DFT results

| Crystal | Space group | Case | Functional | Remark | Result |
|---|---|---|---|---|---|
| Ir3Ti4V(100) surface | I4/mmm | 4.3 Å film | r²SCAN | doubtful | electronic density of states near the Fermi level (within about 0.2 eV) 0.762 states/eV per atom |
| Ir2ZnGa | P4/mmm | (110) surface, 6.4 Å film | PBEsol | - | electronic density of states near the Fermi level (within about 0.2 eV) 0.739 states/eV per atom |
| Ir4Nb5Rh(101) surface | P4/mmm | 11.2 Å film | r²SCAN | - | electronic density of states near the Fermi level (within about 0.2 eV) 0.752 states/eV per atom |
| TaTi5(10-10) surface | P-62m | 13.0 Å film | r²SCAN | - | electronic density of states near the Fermi level (within about 0.2 eV) 1.339 states/eV per atom |
| InTi | Pmma | - | mTASK | - | electronic density of states near the Fermi level (within about 0.2 eV) 0.801 states/eV per atom |
| NiRu2Sc3 | P4/mmm | - | vdW-DF3-opt2 | doubtful | electronic density of states near the Fermi level (within about 0.2 eV) 0.394 states/eV per atom |
| AgBaMg(100) surface | P4/nmm | 11.7 Å film | PBEsol | doubtful | electronic density of states near the Fermi level (within about 0.2 eV) 0.757 states/eV per atom |
| CoIr2Zn(11-20) surface | R3m | 4.0 Å film | r²SCAN | - | electronic density of states near the Fermi level (within about 0.2 eV) 0.688 states/eV per atom; spin polarization ratio near the Fermi energy -29.67 %; highest spin magnetic moment among all atomic sites 2.177 Bohr magnetons |